First-principles data

compound, space group, system, functional, remark, result
the intermediate in the aqueous oxidation of the Si-H bond of Si(SiH3)2(OH)-H (a cluster model of silicon) by H2SO5, -, "3 further explicit waters, etchant at 1 mol/L, its parts already together, multistep oxidation; at this point: adduct", B3LYP-D4/C-PCM, -, Si–H_LG distance (LG: leaving group) 1.477 angstrom
hydroxylated α-Al2O3(0001) surface with 15.3 bridging OH groups per nm², -, "band of the bend of OH bonded to two Al (the 3rd highest in wavenumber of 3 such; one mode per cell) at the reacting site before the step O-H* + SiPh(OMe)3 → O-SiPh(OMe)2* + MeOH, cell area 1.4 nm²", GGA-PBEsol, "not checked against measurements; less sure, as it couples to atoms that were held; rough, from few k-points", "infrared intensity per cell, sum of the two in-plane polarizations 630 km/mol"
Si2H6* → SiH3SiH2* + H* on the Ni-terminated (100) surface of δ-Ni2Si (b < a < c setting) with 2.9 CH2CHCH2/nm² preadsorbed, -, surface cell area 1.05 nm², harmonic transition-state theory on optB88-vdW//rev-vdW-DF2, "the same calculation in rev-vdW-DF2 missed its lab check on clean surfaces' barriers; the layer rearranges into a higher form than its reference, and a lower one may exist; an adsorbate has partly split", "log10 of the reverse rate constant in s⁻¹ at 300 °C, per site at unit coverages 11.0"
4H-SiC, "P63mc, No. 186", "Mg_Si–Si_C, on the quasi-cubic site of C and the quasi-cubic site of Si, net spin 0 μB at charge 0 and 1 μB at charge -1", HISS, "such barriers missed their lab check, and real ones can be far lower", "ΔE_b for electron capture, q = 0 (classical, from potential energy curves along the configuration coordinate) 1.66 eV; Marcus electron-capture barrier, q = 0 1.71 eV; classical thermal barrier for hole capture from the 1D configuration-coordinate model, starting charge state -1 1.49 eV; Marcus barrier for hole capture in charge state -1 0.94 eV"
Sr/Ta co-doped tetragonal ZrO2 (P42/nmc) with 3.12% Sr and 6.25% Ta on the cation sites, -, "stress-free, Zr29Ta2SrO64 SQS supercell, one configuration", r2SCAN+rVV10, this method missed its lab check, energy relative to the polar o-phase (Pca2_1) 21.2 meV per formula unit
β-Si3N4, "P63/m, No. 176", "Hf_Si–O_N, ground-state configuration in each charge state", HSE, not checked against measurements, "lowest eigenvalue of the elastic dipole tensor in charge state +1, with the Fermi level at the VBM (positive for lattice expansion) 9.5 eV; intermediate principal value of the force dipole tensor (elastic dipole, positive for dilation of the crystal) in the +1 charge state, E_F at the valence band top 18.6 eV; maximum principal elastic dipole, charge +1, E_F − E_VBM = 0 (positive for expansion) 21.6 eV"
reaction Al(C2H5)3* → Al(C2H5)2* + C2H5* on the Al/Ir termination of IrAl(110) precovered by PF3 at 2.9 per nm², -, surface cell area 1.02 nm², r2SCAN+rVV10//rev-vdW-DF2, "the same calculation in rev-vdW-DF2 missed its lab check on clean surfaces' barriers; the barrier may be far too high, as the path may not begin at the reactant's lowest pose; the saddle has no imaginary mode on a rigid slab", energy of the activated complex relative to the reactant in the gas phase -1.24 eV
V_Ga near the Al2O3/(110)-oriented In0.5Ga0.5As interface, -, "depth 1.0 Å into In0.5Ga0.5As from interface 1 (top In0.5Ga0.5As(110)/Al2O3 interface), bonded to 3 As and 1 O", HISS, one site in one model; a metastable level in HSE06; the defect moves or rebonds away from this site; includes a wider rearrangement of the stack; not converged with the cell's size; the same calculation in HSE06 missed its lab check, Fermi level position above the In0.5Ga0.5As VBM where the stable charge state changes between +1 and 0 0.62 eV
additional gold atom in the amorphous SiO2 matrix, -, "q = +3 e, Fermi level in mid-gap, arithmetic mean over the global-minimum sites of the cells", r2SCAN+rVV10 on r2SCAN geometries, not checked against measurements; a learned potential made the glass; charge or spin leaves the guest in some cells; an electronic state is unsure, incorporation energy with respect to bulk Au 11.09 eV; solution energy with a gas-phase Au atom as reference 7.27 eV
OH-terminated α-cristobalite SiO2(101) with 4.9 OH nm⁻² as single silanols, -, "reaction O-Si(SiCl3)Cl2* + glycol → O-Si(SiCl3)Cl(OCH2CH2OH)* + HCl (co-reactant's ligand exchange; following O-H* + Si2Cl6 → O-Si(SiCl3)Cl2* + HCl; the grafted Si is bonded to one O of the surface; SiCl3 = trichlorosilyl), 1.63 nm² supercell", transition-state theory on HSE06-D3(BJ)//r2SCAN+rVV10 with a ωB97M-V cluster correction, r2SCAN+rVV10 missed its lab check on barriers; a higher saddle may lie on the way, "log10 k for the surface reaction of the adsorbed reactant (k in s⁻¹, 300 °C) 7.8; log10 k for the surface reaction of the adsorbed reactant (k in s⁻¹, 400 °C) 8.5"
"SnS-type monolayer of Pb2SSe (Pb and S above, Pb and Se below)", -, "polar displacement along the cell diagonal, own relaxed lattice", r²SCAN, not checked against measurements, energy measured from that of the polar phase 1.62 meV per 4-atom cell
TiF4 precursor or reactant on an unpassivated monoclinic HfO2(-111) surface, -, "adsorbed without dissociation, 0.76/nm²", RPBE-D3//r2SCAN+rVV10, not checked against measurements, "E_slab+ads − E_slab − E_ads,free -1.74 eV"
interstitial hydrogen in amorphous indium gallium zinc oxide (In:Ga:Zn = 1:1:2), -, mean value over samples, HSE06 (relaxed in HSE06) + transition-state theory with r2SCAN prefactors, "a learned potential made the glass; the activation energy is too high, to judge by measurements", "log10 of the effective defect diffusivity in cm²/s at 100 °C, Fermi level at the conduction band minimum, including trapping at charge -1 -17.3; log10 of the effective defect diffusivity in cm²/s at 200 °C, Fermi level at the conduction band minimum, including trapping at charge -1 -14.0"
Pd2Si, P-62m, "free-standing 0.87 nm diameter [2-1-10] nanowire, 27 atoms per repeat, as Pd18Si9, 300 K, current along the wire", RPBE on rescaled r2SCAN geometries, not checked against measurements; partly reconstructed from the ideal cut; very sensitive to the Fermi level, Sharvin conductance 2.99 G₀; ballistic conductance per unit area 0.383 ×10¹⁵ S/m²; per-area ballistic conductance ratio (G/A)/(G/A)_bulk 1.07; σ/σ_bulk in the constant relaxation time approximation with τ = τ_bulk 0.893
"Rh(C2H4)2(ads) → Rh(C2H4)(ads) + C2H4(ads) on RhAl(110) (Al/Rh termination, Al precoverage 11.9 nm⁻²)", -, surface cell area 1.01 nm², harmonic transition-state theory on rev-vdW-DF2, this method missed its lab check on clean surfaces' barriers, "log10 of the forward rate coefficient in s⁻¹ at 200 °C 9.2; log10 of the forward rate coefficient in s⁻¹ at 300 °C 9.6; log10 of the forward rate coefficient in s⁻¹ at 400 °C 9.9; log10 of the reverse rate constant in s⁻¹ at 300 °C, per site at unit coverages 1.2"
the reaction Pt(acac)2(g) + 6 N2H4(g) → Pt(s) + 6 HCN(g) + 4 CO(g) + 7 H2(g) + 6 NH3(g), -, acac: acetylacetonate, rev-vdW-DF2, "this method missed its lab check, putting depositions too far uphill", ZPE-uncorrected reaction energy (electronic energies only) 6.64 eV; ΔG at 200 °C with each gas at 1 bar -6.91 eV; ΔG at 300 °C with each gas at 1 bar -9.22 eV; ΔG at 400 °C with each gas at 1 bar -11.54 eV
aq. reaction forming ZrF2Cl(OH) plus Zr(OH)4 from HCl plus Zr(OH)3(OZrF2(OH)), -, "in pure water, 1 M undissociated molecules, continuum solvation only", PBE0-D3(BJ)/SMD//B3LYP-D4, checked against only a few measurements, ΔG_rxn at 25 °C -20.3 kJ mol⁻¹
"amorphous mixed oxide of indium, gallium and zinc in the atomic proportions 1:3:2", -, "Ga atom (bonded to 5 O; 3.95 Å from the defect) at interstitial H (charge -1; as a hydroxyl; nearest metals Ga at 2.4 Å, Zn at 2.5 Å, In at 2.6 Å, Zn at 2.8 Å and Zn at 2.8 Å)", HSE06 on r2SCAN geometries, "such values missed their lab check; a learned potential made the glass; metals trap two of the electrons, and in HSE06 such forms are almost never as stable as charge +1", ⁷¹Ga quadrupole coupling constant (C_Q) -15.7 MHz
amorphous In-Zn mixed oxide with a molar In-to-Zn ratio of 2:1, -, "O atom (bonded to 3 In and 1 Zn; 2.96 Å from the defect) at interstitial H (charge -1; as H on metal; nearest metals In at 1.7 Å, Zn at 1.8 Å, In at 2.1 Å, In at 3.3 Å and In at 3.4 Å)", r²SCAN, "not checked against measurements; a learned potential made the glass; usually not the lowest form at this charge; without the cell's charged background, about 0.2 eV higher per unit of positive charge; with the core hole its sign may differ", O 1s XPS binding energy shift (initial-state approximation) referenced to the mean of all O sites in the defect-free film 0.11 eV; initial-state ΔBE(O 1s) vs. the same atom without the defect -0.20 eV
amorphous In-Ga oxide (In:Ga = 1:2), -, "O atom (bonded to 1 In and 2 Ga at 1.84 to 2.14 Å), defect-free, quenched sample 4", r²SCAN, such values missed their lab check; a learned potential made the glass, ¹⁷O QCC (C_Q) 5.23 MHz; electric field gradient asymmetry parameter 0.23
TaN, "P-62m, No. 189", Os_N, r²SCAN, -, partial charge on osmium from Bader analysis -1.39 e; local magnetic moment on Os 0 μ_B; trace of the relaxation volume tensor 16.9 Å³; closest Os-Ta contact 2.25 angstrom; closest Os-N contact 2.26 angstrom
monoclinic ZrO2, -, "Ca_Zr–Cl_O, charge -2, spin 1/2, on the O site with 3 Zr at a mean 2.09 Å, about C1 symmetry, nucleus: O with 4 Zr at 2.12 to 2.37 Å, 2.13 Å from the atom with the most spin", PBEsol on HSE06 geometries, -, "isotropic hyperfine parameter a for ¹⁷O 2.76 MHz; axial component of the ¹⁷O hyperfine tensor, (A∥ − A_iso)/2 -5.16 MHz; ¹⁷O C_Q 0.22 MHz; spin density integrated over the atom's Voronoi cell 0.063 electrons"
bixbyite In2O3, "Ia-3, No. 206", "Ge_In–Mg_In, charge 0, on the In site with 6 O at 2.18 Å and the In site with 6 O at 2.13 to 2.23 Å, atom: O with 1 Ge at 1.91 Å, 2 In at 2.17 to 2.23 Å and 1 Mg at 2.38 Å, 1.9 Å from the defect", PBEsol ΔSCF on r2SCAN geometries, such values missed their lab check, O 1s core-level shift relative to the perfect crystal -0.02 eV
surface reaction SiCl2F2_ads → SiClF2_ads + Cl_ads on NiSi(010) terminated by both Ni and Si atoms (axis convention b < a < c), -, -, harmonic transition-state theory on optB88-vdW//rev-vdW-DF2, the same calculation in rev-vdW-DF2 missed its lab check on barriers, "log10 of the forward rate coefficient in s⁻¹ at 200 °C 7.5; log10 of the forward rate coefficient in s⁻¹ at 300 °C 8.3; log10 of the forward rate coefficient in s⁻¹ at 400 °C 8.9; log10 of the reverse rate constant in s⁻¹ at 300 °C, per site at unit coverages -0.4; base-10 logarithm of the reactive sticking coefficient at 300 °C -4.5"